{"formula": "breakdown of CCHCO already adsorbed on iridium (100) into CHC* and CO*", "xc": "rev-vdW-DF2", "C-C distance in the transition state (breaking bond) [Å]": 1.69, "magnitude of the transition state's imaginary frequency (rigid slab) [cm-1]": 365, "net Bader charge on the adsorbate in the transition state [e]": -0.49, "zero-point correction to the forward barrier [eV]": -0.05}